Q: What does AM05 give for the (11-20) face of Cd$_2$NF in R-3m, no. 166 (6.9 Å thin film)?
A: The E$_{surf}$ is 1.1 J/m².

Q: What does LDA give for the (010) surface of Sb4Te3Se3 in Cm (8.3 Å film)?
A: The E$_{surf}$ is 0.4 J/m².